{"formula": "La6MgNi2", "sg": "Immm", "xc": "r2SCAN meta-GGA", "number of electrons in occupied 5d states per La atom": 2.4, "E_F-referenced center of mass of the occupied La 5d partial DOS [eV]": -1.33, "number of electrons in occupied 4f states per La atom": 0.1, "E_F-referenced center of mass of the occupied La 4f partial DOS [eV]": -1.27, "number of electrons in occupied 3d states per Ni atom": 8.8, "E_F-referenced center of mass of the occupied Ni 3d partial DOS [eV]": -2.19}
{"formula": "Sr₆PdAu₂", "sg": "Pnnm, orthorhombic", "xc": "r2SCAN meta-GGA", "number of electrons in occupied 4d states per Pd atom": 9.8, "E_F-referenced center of mass of the occupied Pd 4d partial DOS [eV]": -2.87, "number of electrons in occupied 5d states per Au atom": 9.9, "E_F-referenced center of mass of the occupied Au 5d partial DOS [eV]": -4.85}
{"formula": "ordered Cs₀.₇₅K₀.₂₅Cl", "sg": "Cmmm, orthorhombic", "xc": "r2SCAN+rVV10", "number of electrons in occupied 5p states per Cs atom": 6.0, "centroid of the occupied Cs 5p PDOS (E_VBM = 0) [eV]": -5.88, "number of electrons in occupied 3p states per K atom": 6.0, "centroid of the occupied K 3p PDOS (E_VBM = 0) [eV]": -11.20, "number of electrons in occupied 3p states per Cl atom": 5.8, "centroid of the occupied Cl 3p PDOS (E_VBM = 0) [eV]": -0.40}
{"formula": "GdFe₄B", "sg": "P6/mmm, hexagonal", "xc": "r2SCAN meta-GGA", "number of electrons in occupied 2p states per B atom": 2.7, "E_F-referenced center of mass of the occupied B 2p partial DOS [eV]": -3.82}
{"formula": "Mn₅Ir", "sg": "C2/m, monoclinic", "xc": "r2SCAN meta-GGA", "number of electrons in occupied 3d states per Mn atom": 5.6, "E_F-referenced center of mass of the occupied Mn 3d partial DOS [eV]": -3.39, "number of electrons in occupied 5d states per Ir atom": 8.2, "E_F-referenced center of mass of the occupied Ir 5d partial DOS [eV]": -3.25}
{"formula": "Ag₂ZnAuF₆", "sg": "P1̄, triclinic", "xc": "r2SCAN meta-GGA", "number of electrons in occupied 2p states per F atom": 5.7, "centroid of the occupied F 2p PDOS (E_VBM = 0) [eV]": -4.11}
{"formula": "NaFe₄Mo₅O₂₀", "sg": "P1̄, triclinic", "xc": "r2SCAN+U", "number of electrons in occupied 3d states per Fe atom": 6.0, "centroid of the occupied Fe 3d PDOS (E_VBM = 0) [eV]": -4.49, "number of electrons in occupied 4d states per Mo atom": 3.4, "centroid of the occupied Mo 4d PDOS (E_VBM = 0) [eV]": -5.84, "number of electrons in occupied 2p states per O atom": 4.8, "centroid of the occupied O 2p PDOS (E_VBM = 0) [eV]": -4.34}
{"formula": "K5CuO2S", "sg": "P4/mmm", "xc": "r2SCAN+rVV10", "number of electrons in occupied 3p states per S atom": 5.4, "centroid of the occupied S 3p PDOS (E_VBM = 0) [eV]": -1.53}